Calculated properties

r²SCAN on HSE06 geometries gives P on In's site next to a vacancy of In in zinc-blende InP (space group F-43m) (charge 0, spin 1/2, about Cs symmetry) (remark: a lower, rearranged state exists) a total indium spin population of 0.04 electrons and a total phosphorus spin population of 0.96 electrons.
DD-PBE0 on HSE06 geometries predicts that Mg on In's site next to Zr on In's site in bixbyite In2O3 (space group Ia-3) (charge +1, spin 1/2, on the In site with 6 O at a mean 2.18 Å and the In site with 6 O at a mean 2.19 Å, about C1 symmetry) has a total indium spin population of -0.03 electrons, a total magnesium spin population of 0.00 electrons, a total oxygen spin population of 1.03 electrons and a total zirconium spin population of 0.00 electrons.
PBEsol on HSE06 geometries predicts that a nearest-neighbor Pt_Si–In_Si pair in Si (net charge 0, electron spin 1/2, roughly Cs local symmetry) has a total indium spin population of 0.02 electrons, a total platinum spin population of 0.15 electrons and a total silicon spin population of 0.84 electrons.